Calculated properties

| compound | space group | system | theory | remark | result |
|---|---|---|---|---|---|
| ordered Sr$_{0.5}$Ca$_{0.5}$Br$_{2}$ | R$\bar{3}$m | (11$\bar{2}$0)-oriented surface, 5.2 Å film | LDA | - | theoretical lowest direct bandgap 4.269 eV |
| t-Te | - | (0001)-oriented surface, 7.9 Å film | PBEsol | - | surface formation energy 0.7 J/m2 |
| Rb$_{3}$As | P6$_{3}$/mmc | - | PBEsol | doubtful | DOS within ~0.4 eV of E$_{F}$ 0.133 states/eV per atom |
| Ge$_{2}$SiN$_{4}$ | P2$_{1}$/m | V$_\text{N}^{0}$ (site 3 of 4), 28-atom cell | r2SCAN | - | mean radial shift ⟨Δr⟩ of the defect's first neighbours (negative if inward) -0.076 Å; maximum atomic displacement in the host lattice 0.083 Å |